Simulation summary

## hexagonal La2O3 (P-3m1), Ge on La's site next to Y on La's site
HSE06 hybrid DFT results
remark: Ge_La–Y_La(-1) has rearranged away from the named sites; the host may rearrange around Ge_La–Y_La(-1)
transition level above valence band (+1/-1): 3.42 eV
transition level below conduction band (+1/-1): 1.88 eV

## MgZnO₂ (R-3m), Zn vacancy
r²SCAN with HSE06 band edges results
transition level above valence band (-1/-2): 1.05 eV
transition level below conduction band (-1/-2): 3.42 eV

## Ca₂Ge₇O₁₆ (P-4b2), La-for-Ca substitution
HSE06 hybrid DFT results
transition level above valence band (+1/0): 5.04 eV
transition level below conduction band (+1/0): 0.06 eV
transition level above valence band (0/-1): 5.07 eV
transition level below conduction band (0/-1): 0.03 eV

## MgZn₄S₅ (P3m1), Zn vacancy, on the 1b lattice site, (x, y, z) = (1/3, 2/3, 0.7)
HSE06 hybrid DFT results
transition level above valence band (-1/-2): 1.09 eV
transition level below conduction band (-1/-2): 2.36 eV